According to a mean-field microkinetic model on optB88-vdW//rev-vdW-DF2 (worse than guessing on published processes), thermal ALD of Pt on Pt(111) from Pt(CH3)3Cp, then O2, then CH3OH (doses: 10 Pa for 2 s then 100 Pa for 10 s then 100 Pa for 10 s, with 5 s purges) (remark: this model missed its lab check; depends on steps whose barriers are unknown; the precursor already loosens a ligand as it lands; the model has no sink for the precursor's carbon, so any that stays limits growth; self-limited growth, with solid C favoured) has a net Pt growth per cycle (200 °C) of 2.6 atoms/nm².